BaSbTe2F [P4/mmm] by r²SCAN → second-order elastic constant C33 108.7 GPa, second-order elastic constant C44 14.01 GPa, Poisson's ratio (Hill) 0.281, longitudinal acoustic velocity (polycrystalline average) 3.780 km/s, polycrystalline transverse sound velocity 2.088 km/s, θD from the mean sound velocity 219.1 K
ordered Cd0.5Zn0.5S0.25Te0.75 [R3m, no. 160], on the lattice of Mg2Zn2STe3 by r²SCAN → second-order elastic constant C33 98.19 GPa, second-order elastic constant C44 16.06 GPa, Poisson's ratio (Hill) 0.352, longitudinal acoustic velocity (polycrystalline average) 3.688 km/s, polycrystalline transverse sound velocity 1.761 km/s, θD from the mean sound velocity 192.8 K
Pt4Cd3Al [I4/mmm, no. 139] by GGA-PBEsol → second-order elastic constant C33 242.3 GPa, second-order elastic constant C44 71.13 GPa, Poisson's ratio (Hill) 0.342, longitudinal acoustic velocity (polycrystalline average) 4.189 km/s, polycrystalline transverse sound velocity 2.051 km/s, θD from the mean sound velocity 271.8 K
Lu2AsTe [P63/mmc] by GGA-PBEsol → second-order elastic constant C33 136.4 GPa, second-order elastic constant C44 73.49 GPa, Poisson's ratio (Hill) 0.237, longitudinal acoustic velocity (polycrystalline average) 3.962 km/s, polycrystalline transverse sound velocity 2.325 km/s, θD from the mean sound velocity 265.3 K